First-principles data

the SrNb<sub>6</sub>O<sub>16</sub>(010)/MnSe(100) interface was studied in r2SCAN+rVV10, where its work of separation equals 0.59 J/m², its shortest distance across equals 1.98 Å and its interface dipole equals 0.36 eV.

the ScTaO<sub>4</sub>(110)/PbS(110) interface was studied in r2SCAN+rVV10, where its work of separation equals 0.52 J/m², its shortest distance across equals 2.42 Å and its interface dipole equals 0.14 eV.

the In<sub>2</sub>O<sub>3</sub>(110)/MgTiO<sub>3</sub>(10-14) interface was studied in r2SCAN+rVV10, where its work of separation equals 1.56 J/m², its shortest distance across equals 1.91 Å and its interface dipole equals -0.58 eV.

P-1 HfZrO4(110) [baddeleyite (110)] on R3c LiTaO3(11-20) was studied in r2SCAN+rVV10, where its work of separation equals 2.30 J/m², its shortest distance across equals 1.94 Å and its interface dipole equals -1.08 eV.